Calculated properties

At the HISS level, an O vacancy with added F near the interface of SiO2 on the polar faces of 4H-SiC (0.9 Å into a-SiO2 from interface 1 (a-SiO2 on Si-face (0001) 4H-SiC)) (remark: one site in one model; the passivant doesn't stay bonded at the defect; the same calculation in HSE06 missed its lab check) shows a (+1/-1) charge transition level above the VBM of 4H-SiC of 3.24 eV and a (0/-1) charge transition level above the VBM of 4H-SiC of 3.30 eV.